Calculated properties

Within optB86b-vdW on r²SCAN geometries, Ga diffusion via vacancies in scandium trialuminide (Pm-3m) (on the Al sublattice, in a pair with one Al vacancy) (remark: not checked against measurements) is found to have an impurity–vacancy binding energy (positive if attractive) of 0.08 eV.

Within rev-vdW-DF2, metal–ligand bond cleavage on Ru(10-15) (Ru(cyclo[C(CH2CH2)CHCHCHCHCH])(chd)* → Ru(chd)* + cyclo[C(CH2CH2)CHCHCHCHCH]*) (chd: 1,3-cyclohexadiene) (remark: this method puts whole depositions too far uphill; a bond is so stretched that an adsorbate may be little more than its pieces) is found to have a reaction energy with each species adsorbed separately of -1.05 eV.

Within DFT-r2SCAN, an O atom (bonded to 2 In, 1 Ga and 1 Zn; 2.75 Å from the defect) at an O vacancy holding two H (charge +2; as one H on metal and a hydroxyl; the missing O was bonded to 3 In; nearest metals In at 2.0 Å, In at 2.1 Å, In at 2.3 Å, Zn at 3.1 Å and In at 3.2 Å) in amorphous InGaZnO4 (remark: not checked against measurements; a learned potential made the glass; without the cell's charged background, about 0.2 eV higher per unit of positive charge; with the core hole its sign may differ) is found to have an O 1s binding energy shift in the initial-state approximation, relative to the O mean in the pristine film of 0.35 eV and an O 1s binding energy shift in the initial-state approximation, relative to the same atom without the defect of 0.00 eV.

the reaction AlH3(N(CH3)3)(g) + RuO4(g) → RuAl(s) + 1/6 N(CH3)3(g) + 5/6 CH3NCH2(g) + 5/6 CO(g) + 19/6 H2O(g) was studied in ωB97M-V with measured sublimation enthalpies and rev-vdW-DF2's formation energy of the solid (remark: this method missed its lab check), where its 298 K reaction enthalpy equals -8.66 eV.

Within transition-state theory on r²SCAN+rVV10, HfCl4 adsorbed on a full inhibitor layer of butylphosphonic acid (bound by BuPO3H2 → PC4H10O3* + ½ H2; 5.9 per nm²), less one molecule per cell, on pristine Mo(110) (10 Pa gas pressure, 1.54 nm² cell) (remark: not checked against measurements; the reference layer relaxed to a lower form; with estimated vibrations) is found to have a log10(equilibrium coverage) of the molecularly adsorbed species at 250 °C, as a fraction of sites and with reactions neglected of -9.6.

vacancy-compensated N-doped Hf0.5Zr0.5O2 in the antipolar Pbca phase (anion sites 9.38% N, O sites 4.69% vacant) (cell and ions relaxed to zero stress, single Hf16Zr16O55N6 SQS cell) was studied in DFT-r2SCAN (remark: not checked against measurements), where its pseudocubic lattice parameter, shortest axis equals 5.058 angstrom, its intermediate-length cell edge in the pseudocubic setting equals 5.132 angstrom and its longest edge of the pseudocubic cell equals 5.201 angstrom.

Within scalar-relativistic LDA, the neon–silver neutral-atom pair in isolation (lowest state found, referenced to the free atoms) (remark: not checked against measurements) is found to have a pair potential V(r) at r = 1.8 Å of 1.937 eV, a pair potential V(r) at r = 2 Å of 0.775 eV, a pair potential V(r) at r = 2.2 Å of 0.292 eV, a pair potential V(r) at r = 2.4 Å of 0.089 eV, a pair potential V(r) at r = 2.6 Å of 0.005 eV and a pair potential V(r) at r = 2.8 Å of -0.026 eV.

an O vacancy near the interface of a-SiO2 on ML MoS2 (within a-SiO2, 1.8 Å beyond interface 1, first shell of 2 Si) was studied in HSE06+D3(BJ) (remark: one site in one model; includes a wider rearrangement of the stack; not converged with the cell's size; this method missed its lab check; includes rebonding), where its configuration coordinate displacement ΔQ for the +2/0 transition equals 63.1 amu^½ Å.

Within ωB97M-V//ωB97X-D3(BJ), the gas-phase dissociation W(CO)2(PH3) → W(CO)(PH3) + CO (remark: not checked against measurements) is found to have a BDE(0 K) of 2.53 eV.

Methoxo(methyl)bis(methylcyclopentadienyl)hafnium adsorbed on a full inhibitor layer of acetylacetone (enol) (bound by Hacac + NH2* → C5H7O2* + NH3; 3.4 per nm²) on amorphous Si3N4 with surface densities of 4.3 NH2 and 4.3 NH per nm² (A = 1.16 nm² per cell) was studied in transition-state theory on ωB97M-V//r²SCAN+rVV10 (remark: not checked against measurements; one patch of a glass that a learned potential made; the slab has a lower form; with estimated vibrations), where its Arrhenius activation energy of molecular desorption at 250 °C equals 0.81 eV, its common logarithm of k_des in s⁻¹ for the molecularly adsorbed species leaving intact at 150 °C equals 9.1, its common logarithm of k_des in s⁻¹ for the molecularly adsorbed species leaving intact at 250 °C equals 11.0 and its common logarithm of k_des in s⁻¹ for the molecularly adsorbed species leaving intact at 350 °C equals 12.2.

Within r²SCAN+rVV10, the reaction Ru(tmm)(CO)3 → Ru(tmm)(CO)2* + CO (Ru(tmm)(CO)3 = tricarbonyl(trimethylenemethane)ruthenium) on a-HfO2 with an OH site density of 6.7 sites/nm² (A = 1.19 nm² per cell) (remark: this method missed its lab check on barriers; one patch of a glass that a learned potential made) is found to have an activation barrier from the adsorbed state of 1.57 eV and a transition-state energy relative to the separated reactants of 0.71 eV.

Within r²SCAN+rVV10, isolated Cu atom on suspended pristine bilayer SiO2 (hexagonal) (adatom at its adsorption site, supercell with 84 sheet atoms) is found to have a highest occupied eigenvalue aligned to the electrostatic vacuum potential on the atom's side of -4.78 eV and a LUMO energy relative to the vacuum level on the atom's side of -3.36 eV.

The reaction [CH3S]* + MoCl5 → Cl* + [CH3S]MoCl4* at a full inhibitor layer of methanethiol (bound by MeSH → CH3S* + ½ H2; 8.1 per nm²) on pristine W(110) (A = 1.48 nm² per cell) was studied in optB88-vdW//r²SCAN+rVV10 (remark: not checked against measurements; a product has no bond to the surface, and might desorb), where its ΔE_rxn (separated reactants → adsorbed products) equals -1.79 eV and its ΔEr for non-interacting reactants going to non-interacting products equals 0.03 eV.

a bilayer of WSSe (Se-W-S from the bottom) on MoSe2 in AbA CaC stacking (sites lettered from the bottom, anions in capitals, strained to a common lattice) was studied in HSE06 on r²SCAN+rVV10 geometries (remark: not checked against measurements), where its E_VBM(Γ) − E_vac (top side) equals -6.060 eV, its layer-projected weight of the valence band maximum (VBM) on layer 1 from the bottom equals 16 %, its layer-projected weight of the valence band maximum (VBM) on layer 2 from the bottom equals 84 %, its conduction band edge at a fraction 0.55 of the path from Γ to K with respect to the vacuum level above the slab equals -4.309 eV, its layer-resolved CBM weight (layer 1, numbered bottom to top) equals 83 % and its layer-resolved CBM weight (layer 2, numbered bottom to top) equals 17 %.

A neutral Ge atom on In's site in clean InP(001)-2×4 with mixed dimers (2.77 nm² cell) was studied in RPBE//r²SCAN+rVV10 (remark: r2SCAN+rVV10 missed its lab check), where its E_seg (layer 6 → top layer), negative if favorable equals -0.44 eV, its segregation energy from the sixth atomic layer to the second atomic layer (a fourfold site next to one cation) (negative if favourable) equals -0.50 eV, its segregation energy from the sixth atomic layer to the second atomic layer (a fourfold site next to two cations) (negative if favourable) equals -0.67 eV, its segregation energy from the sixth atomic layer to the second atomic layer (a threefold site next to one cation) (negative if favourable) equals -0.53 eV and its segregation energy to the 4th atomic layer from the 6th (negative = energetically favored) equals -0.34 eV.

The reaction EtOH → OEt* + H* (by O-H scission; EtOH = ethanol) on a-Al2O3 with an OH site density of 7.2 sites/nm² (10 Pa gas pressure, 1.11 nm² cell) was studied in transition-state theory on optB88-vdW//r²SCAN+rVV10 (remark: r2SCAN+rVV10 missed its lab check on sticking probabilities; one patch of a glass that a learned potential made; the slab has a lower form; with estimated vibrations), where its log10 of the first-order rate constant for reaction of the adsorbed species, in s⁻¹, at 250 °C equals 8.5.